DFT results

| Formula | Space group | Functional | Result |
|---|---|---|---|
| Cu2MgSnSe4 | P-42m | r²SCAN | elastic constant C11 77.8 GPa; elastic constant C12 51.2 GPa; elastic constant C13 49.7 GPa; elastic constant C33 77.6 GPa; elastic constant C44 30.7 GPa; elastic constant C66 33.1 GPa |
| glaserite-type K3TmV2O8 | - | r²SCAN | elastic constant C11 125 GPa; elastic constant C12 33.1 GPa; elastic constant C13 19.0 GPa; elastic constant C33 84.2 GPa; elastic constant C44 16.1 GPa; elastic constant C14 -6.7 GPa |
| CoAl2 | P4/mmm, #123 | r²SCAN | elastic constant C11 288 GPa; elastic constant C12 34.0 GPa; elastic constant C13 50.6 GPa; elastic constant C33 371 GPa; elastic constant C44 58.1 GPa; elastic constant C66 58.1 GPa |
| CoNi2ZnN | P4/mmm, #123 | r²SCAN | elastic constant C11 363 GPa; elastic constant C12 131 GPa; elastic constant C13 122 GPa; elastic constant C33 415 GPa; elastic constant C44 81.8 GPa; elastic constant C66 61.4 GPa |
| Zr2Ag3Al2 | Cmmm, #65 | r²SCAN | elastic constant C44 16.1 GPa; elastic constant C55 88.3 GPa; elastic constant C66 49.2 GPa |
| NiPtAs4 | P21/c, #14 | r²SCAN | elastic constant C44 66.8 GPa; elastic constant C55 69.2 GPa; elastic constant C66 70.9 GPa; elastic constant C15 6.6 GPa; elastic constant C25 -3.5 GPa; elastic constant C35 -6.4 GPa |
| LaHfCu | P4/nmm, #129 | r²SCAN | elastic constant C11 110 GPa; elastic constant C12 30.4 GPa; elastic constant C13 48.7 GPa; elastic constant C33 89.9 GPa; elastic constant C44 24.1 GPa; elastic constant C66 43.1 GPa |
| Cs2CoI4 | Pnma, #62 | r2SCAN+U+rVV10 | elastic constant C44 3.6 GPa; elastic constant C55 4.3 GPa; elastic constant C66 3.9 GPa |
| arsenopyrite-type IrN2 | - | r²SCAN | elastic constant C46 -33.9 GPa |
| La9Ni5O19 | Fmm2, #42 | r2SCAN+U | elastic constant C11 211 GPa; elastic constant C12 92.0 GPa; elastic constant C13 86.5 GPa; elastic constant C22 208 GPa; elastic constant C23 105 GPa; elastic constant C33 200 GPa |
| Ca2Ag3Zn2 | C2/m, #12 | r²SCAN | elastic constant C11 73.6 GPa; elastic constant C12 44.1 GPa; elastic constant C13 27.1 GPa; elastic constant C22 84.1 GPa; elastic constant C23 57.1 GPa; elastic constant C33 104 GPa |
| Zr2Se3 | C2/m, #12 | r²SCAN | elastic constant C11 133 GPa; elastic constant C12 34.9 GPa; elastic constant C13 48.6 GPa; elastic constant C22 133 GPa; elastic constant C23 49.7 GPa; elastic constant C33 108 GPa |
| orthorhombic AgInSe2 | - | r2SCAN+rVV10 | elastic constant C44 11.6 GPa; elastic constant C55 10.1 GPa; elastic constant C66 11.9 GPa |
| LaYC4 | C2/m, #12 | r²SCAN | elastic constant C46 24.4 GPa |
| MgSn(CO3)2 | R-3, #148 | r²SCAN | elastic constant C15 -10.5 GPa |
| Pr5As2O10Cl | C2/m, #12 | r²SCAN | elastic constant C11 216 GPa; elastic constant C12 84.2 GPa; elastic constant C13 69.6 GPa; elastic constant C22 180 GPa; elastic constant C23 42.1 GPa; elastic constant C33 132 GPa |